Computed values

crystal & space group & method & volume [Å³/atom] \\
\hline
SrZnOTe & Cmc21 & DFT-r2SCAN & 23.7 \\
NiZr$_{2}$As & P2$_{1}$/m & DFT-r2SCAN & 17.6 \\
CeBa$_{4}$S$_{6}$ & R-3c & r²SCAN+rVV10 & 29.7 \\
AuPd$_{14}$Cr & P4/mmm & DFT-r2SCAN & 15.1 \\